Simulation summary

crystal  system  method  remark  result
Si dangling bond (backed by two N and one O) with added H near the interface of SiO2 on Si3N4  0.7 Å into the amorphous Si3N4 from interface 2  hybrid DFT (HSE06)  one site in one model; a lower structure may be missing; not checked against measurements  passivation reaction energy referenced to H2 molecules, with the Fermi level at mid-gap of amorphous Si3N4 (negative = exothermic) -1.76 eV
Br transfer from adsorbed SiBrCl2 to the Si/Ti-terminated C54-TiSi2(131) surface (unit cell with a < b < c) to give SiCl2* and Br*  -  RPBE//rev-vdW-DF2  not checked against measurements  reaction energy for separately adsorbed reactants and products -1.09 eV
β-Si3N4(0001) (NH2: 6.0 nm⁻², NH: 6.0 nm⁻²)  etch step (*N)2(*NH)SiCl + HF(g) + H2O(g) → (*N)2(*NH)SiF + HCl(g) + H2O(g) (HF replacing Cl, with H2O as the proton's relay), 1.50 nm² cell  transition-state theory on r2SCAN+rVV10  this method missed its lab check on barriers  log10 of the rate constant in s⁻¹ for passage from the adsorbed state through the TS at 25 °C -14.0; log10 of the rate constant in s⁻¹ for passage from the adsorbed state through the TS at 250 °C -2.4; log10 of the rate constant in s⁻¹ for passage from the adsorbed state through the TS at 600 °C 3.8
P–V pair (neutral atoms, isolated)  lowest electronic state found  scalar-relativistic r2SCAN  -  HOMO energy at 1 Å -3.41 eV; HOMO energy at 1.1 Å -3.11 eV; HOMO energy at 1.2 Å -3.63 eV; HOMO energy at 1.3 Å -3.81 eV; HOMO energy at 1.4 Å -3.58 eV; HOMO energy at 1.5 Å -4.39 eV
the reactant complex of the gas-phase oxidative addition Ni(CO)3 + CH3CH2I → Ni(C2H5)I(CO)3  singlet  ωB97X-D3(BJ) (ωB97X-V for some structures)  -  ΔS(298 K, 1 bar) relative to separated reactants -147.7 J/(mol K)
low-density a-InGaZnO4 (ρ = 5.53 g/cm³)  O atom (neighbours Ga at 1.82 Å (which has 4 O), Zn at 1.86 Å (4 O), Zn at 1.99 Å (3 O); 2.78 Å from the defect) at interstitial H (charge -1; as H on metal; nearest metals Zn at 1.7 Å, Zn at 1.7 Å, Ga at 3.3 Å, Zn at 3.5 Å and In at 3.7 Å)  LAK ΔSCF on r2SCAN geometries  not checked against measurements; a learned potential made the glass; usually not the lowest form at this charge; without the cell's charged background, about 0.2 eV higher per unit of positive charge  O 1s binding energy relative to the average for oxygen in the defect-free film -0.18 eV
a-SiO2 with an OH site density of 4.1 sites/nm²  reaction O-H* + Hf(NMe2)4 → O-Hf(NMe2)3* + HNMe2 (Hf(NMe2)4 = tetrakis(dimethylamido)hafnium) at a full inhibitor layer of benzotriazole (bound by benzotriazole + OH* → C6H4N3* + H2O; 2.1 per nm²), 1.45 nm² cell, gas at 10 Pa  transition-state theory on r2SCAN+rVV10  not checked against measurements; one patch of a glass that a learned potential made; the slab has a lower form; with estimated vibrations  Arrhenius Ea of the reaction from the adsorbed state at 250 °C 0.47 eV; log10 of the pre-exponential factor for the reaction from the adsorbed state in s⁻¹ at 250 °C 10.5; log10(k/s⁻¹) from the adsorbed state at 250 °C 6.0; log10 of the back-reaction rate constant in s⁻¹ at 250 °C -3.5; kB T² d ln k_des/dT for the gaseous product at 250 °C 0.57 eV; log10 A (s⁻¹) for desorption of the gaseous product at 250 °C 16.2
polar orthorhombic (Pca21) ZrO2 with Sc on 6.25% of the cation sites and compensating vacancies on 1.56% of the O sites  clamped to the polar phase's (001) plane at +3% biaxial strain, in its own lowest orientation, one quasi-random Zr30Sc2O63 cell  DFT (PBEsol)  not checked against measurements  smallest of the three pseudocubic lattice parameters 4.957 Å; intermediate axis length of the pseudocubic unit cell 5.201 Å; longest pseudocubic lattice parameter 5.404 Å